In2O3 (Ia-3) with Hf on 6.25% of the In sites (1.9×10²¹ cm⁻³), periodic array of neutral dopants, site beside 6 O, at the undoped r2SCAN lattice, site symmetry 2, no spin-orbit coupling by r2SCAN (remark: the same calculation in HSE06 missed its lab check; another form is close in energy, and other methods may prefer it) => calculated band-gap change ΔEg for jellium electron doping of the pure host to the same carrier concentration -0.041 eV, blue shift of the absorption edge of the undoped host at the same electron concentration in jellium 1.685 eV, conductivity effective mass of the undoped host with an equal electron concentration in jellium 0.462 mₑ, unscreened plasma frequency of the undoped host with the same number of electrons in a jellium background 2.39 eV
InP (F-43m) with Mg replacing 3.12% of the In atoms (6.1×10²⁰ cm⁻³), periodic array of neutral dopants, at the undoped r2SCAN+rVV10 lattice, no spin-orbit coupling by r2SCAN (remark: the same calculation in HSE06 missed its lab check) => calculated Eg(charged) − Eg(neutral) for the undoped host with as many holes in jellium 0.012 eV, optical gap widening in a charged cell of the undoped host with as many holes and a uniform negative background 0.336 eV, optical mass m_opt with the acceptors replaced by host atoms and jellium at the same hole count 0.515 mₑ, unscreened plasmon energy of the undoped host at matched hole density in a homogeneous neutralizing background 1.28 eV